First-principles data

## bare, unpassivated (001) surface of the monoclinic polymorph of HfO$_2$, surface O atom (bonded to 2 Hf, and to B of the adsorbate; level with the adsorbate-free surface's top heavy atom) beside intact adsorbed BF3, adsorption density 0.95 nm⁻²
r2SCAN+rVV10 results
remark: the surface is metastable, as it has a lower form; partly dissociated, with a bond stretched by over 18%; at best metastable, as a reacted form is lower; a bond of the surface opens
d$_{min}$(O–Hf): 2.11 Å
longest O–Hf bond: 2.16 Å
interatomic distance of the O-B bond (substrate to adsorbate): 1.40 Å